DFT results

Task: estimate the DFT-PBEsol result for SrFe2ZrO6 (P4/mmm) (at 8 GPa).
Answer: relative volume change -4.257 %

Task: estimate the DFT-PBE result for Cs2Ge2Cl3Br3 (P-4m2) (at 1.5 GPa).
Answer: relative volume change -5.177 %

Q: What does DFT (r2SCAN) give for SrAl2ZrO6 (P4/mmm) (at 8 GPa)?
A: The relative volume change is -3.395 %.

Q: What does DFT-PBE give for Ni2In-type Co2Ge (at 2 GPa)?
A: The relative volume change is -0.961 %.

Q: What does DFT-PBEsol give for Ag4CuAl5 (P-6m2) (at 1.5 GPa)?
A: The relative volume change is -1.308 %.

Q: What does PBE+D3(BJ) give for WSTe (P-6m2) (at 3 GPa)?
A: The relative volume change is -4.603 %.

Task: estimate the DFT-PBEsol result for Ga6Se7 (P21/m) (at 8 GPa).
Answer: relative volume change -11.30 %

Q: What does DFT-PBE give for Ag2In (P63/mmc) (at 2.5 GPa)?
A: The relative volume change is -3.123 %.

Q: What does DFT (r2SCAN) give for AgCu6In5 (P3m1) (at 2 GPa)?
A: The relative volume change is -2.532 %.

Task: estimate the rev-vdW-DF2 result for AuTlAsCl (P3m1) (at 2 GPa).
Answer: relative volume change -7.729 %

Q: What does DFT-PBE give for AuInSSe (R3m) (at 6 GPa)?
A: The relative volume change is -6.636 %.

Task: estimate the DFT (LDA) result for beta-quartz GeO2 (at 3 GPa).
Answer: relative volume change -3.312 %